First-principles data

- In2GeF4 (space group I4/mmm, no. 139): evGW0@r²SCAN strong-absorption edge at α = 10 × 10⁴ cm⁻¹ 3.166 eV, reflectance (589 nm) 19.16 %, index of refraction at 589 nm 2.557, extinction coefficient k at 589 nm 0.000, index of refraction at 193 nm 1.122, extinction coefficient k at 193 nm 1.339
- intermetallic Co2Cu2Ni3 (space group R3m, no. 160): SevenNet-l3i5 (machine-learned potential) bulk modulus K 206 GPa
- intermetallic Co6PdPt3Ni4 (space group P1, no. 1): PET-OMat-S (machine-learned potential) bulk modulus K 166 GPa
- Ca4SbSe2Cl (space group I4/mmm), on the lattice of Ca4AsSe2Cl: r2SCAN arithmetic mean of the Voigt and Reuss shear moduli 33.03 GPa, Hill-averaged Young's modulus 82.46 GPa, elastic constant C11 139.5 GPa, elastic constant C12 20.52 GPa, elastic constant C13 19.49 GPa
- intermetallic La4CoBi2 (space group Cmmm, no. 65): SevenNet-l3i5 (machine-learned potential) (remark: doubtful: it relaxed to a cell whose proportions differ from the given one's by over 8%) θD from elastic constants 139.1 K
- intermetallic PuOs2 (space group Fd-3m, no. 227): SOGGA net spin moment 1.42 μB per atom
- KH (space group Fm-3m): PBEsol arithmetic mean of the Voigt and Reuss shear moduli 11.13 GPa, Hill-averaged Young's modulus 26.67 GPa, elastic constant C11 31.88 GPa, elastic constant C12 6.12 GPa, elastic constant C44 10.10 GPa
- strontium cadmium indium germanide (SrCd2InGe) (space group I4mm, no. 107): r2SCAN electronic density of states near the Fermi level (within about 0.2 eV) 0.217 states/eV per atom
- Ti2VNi3 (space group R-3m), +2% uniaxial strain along [1-100]: LDA electronic density of states near the Fermi level (within about 0.2 eV) 1.399 states/eV per atom
- PtCu6In (space group P-6m2): optB88-vdW electronic density of states near the Fermi level (within about 0.2 eV) 0.330 states/eV per atom
- intermetallic Pt2Cu3Al5 (space group P4/mmm, no. 123), +3.6% uniaxial strain along [110]: MACE-MPA-0 (machine-learned potential) cell volume per atom 14.0 Å3/atom
- uranium nickel silicide (UNi5Si3) (space group P4/mmm, no. 123): HSE03 calculated electronic band gap 0.00 eV
- zirconium vanadium telluride (Zr2VTe4) (space group P-1, no. 2): r2SCAN formation energy per atom -0.95 eV/atom
- scandium niobium oxide (ScNb2O6) (space group P2_1/c, no. 14): optB88-vdW (remark: doubtful: it includes the strain energy of another functional's geometry) formation energy per atom -3.20 eV/atom
- TiPdGe (space group Pnma): r2SCAN formation energy per atom -0.75 eV/atom
- manganese technetium fluoride (MnTcF6) (space group Fm-3m, no. 225), spins ferromagnetic: PBEsol (remark: doubtful) harmonic average of the effective mass of holes over crystal directions 1.120 m₀